Computed values

PBEsol ΔSCF on HSE06 geometries predicts that an O atom (bonded to 1 Si at 1.60 Å and 1 Hf at 2.00 Å with an angle of 101°; 2.3 Å from the defect's centre; 1.4 Å into the amorphous SiO2 from the interface) at interstitial H (charge -1; 2.5 Å into the amorphous SiO2 from the interface) in a stack of a-Hf0.5Zr0.5O2 on a-SiO2 (remark: atoms' shifts narrowly missed their lab check; one small model of the interface) has an O 1s core-level shift (CLS) referenced to the same atom in the defect-free cell of -0.26 eV, an initial-state contribution to the O 1s core-level shift relative to the same atom without the defect of -0.28 eV and an O 1s ΔBE, final-state part (with defect minus without, same atom) of 0.02 eV. r2SCAN ΔSCF on r2SCAN+rVV10 geometries predicts that an N atom (bonded to 2 C and Hf, and to Pd of the surface; one of 3 alike) of intact adsorbed HfCp(NMe2)3 on bare Pd(111) (coverage 0.95 per nm²) (remark: its lab check passed, but had no case like this) has a N 1s BE (vs. EF, one-point calibration to experiment) of 398.48 eV. ωB97M-V/SMD//B3LYP-D4 predicts that the wet-etch step in which OH⁻ breaks the Si-O bond of Si(OH)3-OH in water (4 additional explicit water molecules, 1 M etchant, associative mechanism) (remark: this method missed its lab check) has an overall free-energy barrier ΔG‡ (25 °C, largest climb from the reactants or any earlier minimum) of 49.4 kJ/mol, a log10 of the pseudo-first-order Eyring rate constant per bond in s⁻¹ at 25 °C and 1 mol/L etchant of 4.1 and a log_10 of the per-bond second-order Eyring rate constant (M⁻¹ s⁻¹) at 25 °C in the dilute limit of 6.0. DFT-LDA predicts that the perovskite phase of LaLuO3 (pseudomorphic (111) layer, equibiaxial strain -2%, crystal symmetry P21/c, pseudocubic axis convention a ≤ b ≤ c) (remark: not checked against measurements) has an a-axis lattice constant of 4.046 Å, a length of lattice vector b of 4.099 Å, a c-axis lattice constant of 4.099 Å, a volume per formula unit of 67.89 Å3, a mean metal–anion–metal bridging angle between octahedra of 142.6 ° and a largest deviation of α, β or γ from 90° of 2.1 °. r2SCAN+rVV10 on rev-vdW-DF2 geometries gives an ordered monolayer of the carboxylic acid C8H8O2 (R-COOH → RCOO* + ½ H2, R = benzyl) on pristine Mo(110) (4.77 molecules/nm², 2 per cell) (remark: not checked against measurements; a carboxylate has bent over, and binds through its carbon too) a grafting energy per molecule from the vapour onto the ungrafted surface (favourable when negative) of -2.85 eV. GGA-PBEsol predicts that the band of the O-H stretch of OH bonded to Si (one mode per cell) at the reacting site before the step O-H* + O-Hf(OH)3* → (O)2Hf(OH)2* + H2O (earlier: HfCl4 binds at O-H and loses Cl as HCl, then H2O replaces the grafted group's Cl with OH, releasing HCl (three times)) on SiO2 (amorphous, surface OH: 4.1 nm⁻²) (A_cell = 1.5 nm²) (remark: one small patch, and a learned potential made the glass) has an average length of the stretching bonds of 0.971 Å. HSE gives Sn_In near the a-HfO2/a-In3GaZn2O8 interface (0.9 Å into the amorphous In3GaZn2O8 from interface 2, at a site bonded to 6 O, Fermi level at the VBM of amorphous In3GaZn2O8, against grey Sn and tetragonal In) (remark: one site in one model; a hybrid's energy for a metal is a doubtful reference; not checked against measurements) a defect formation energy in charge state +1 of -2.10 eV. rev-vdW-DF2 predicts that HCOOH on clean Ti(0001) (molecular adsorption, coverage 0.84 nm⁻²) (remark: the program warned about an electronic state; at best metastable, as a reacted form is lower in r2SCAN+rVV10) has a length of the shortest adsorbate-to-surface O-Ti bond of 2.06 Å. HSE06 ΔSCF on r2SCAN+rVV10 geometries gives a surface Ga atom (bonded to 3 N, and to N of the adsorbate; 0.1 Å below the adsorbate-free surface's top heavy atom) beside reacted NF3 (split into N2 (with N from the slab, on Ga) and 3 × F (on Ga)) on pristine GaN(10-10) (coverage 1.01 × 10¹⁴ cm⁻²) (remark: its lab check passed, but had no case like this; other products may be lower) a Ga 2p3/2 core-level shift with respect to the substrate line of 1.26 eV. r2SCAN+rVV10//rev-vdW-DF2 gives the reaction CH3OH* → CH2OH* + H* on Ru(10-15) precovered with 2.4 Me-amd per nm² (1.69 nm² cell, Me-amd: N,N'-dimethylacetamidinate) (remark: the same calculation in rev-vdW-DF2 missed its lab check on clean surfaces' barriers) a reaction barrier measured from the adsorbed reactant of 0.59 eV and an activation energy of the reverse reaction from the separately adsorbed products of 0.87 eV. harmonic transition-state theory on optB88-vdW//rev-vdW-DF2 gives the elementary step *Al(N(CH3)3) → *Al + *N(CH3)3 over Pt(111) (remark: the same calculation in rev-vdW-DF2 missed its lab check on barriers) a decadic logarithm of the forward rate coefficient in s⁻¹ at 200 °C of -1.2, a decadic logarithm of the forward rate coefficient in s⁻¹ at 300 °C of 1.4, a decadic logarithm of the forward rate coefficient in s⁻¹ at 400 °C of 3.1 and a base-10 logarithm of the per-site reverse rate constant in s⁻¹ at 300 °C and unit coverages of 7.1. LAK on r2SCAN geometries gives an O atom (bonded to 3 Ga; 2.45 Å from the defect) (the lower in coupling of 2 such) at an O vacancy holding one H (charge -1; as H on metal; the missing O was bonded to 3 Ga; nearest metals Ga at 1.7 Å, Ga at 1.9 Å, Ga at 2.1 Å, Ga at 3.1 Å and Ga at 3.3 Å) in a-Ga2O3 (remark: such values missed their lab check; a learned potential made the glass; metals trap two of the electrons; includes a lasting rearrangement of the glass) a ¹⁷O quadrupolar coupling constant C_Q of 4.98 MHz.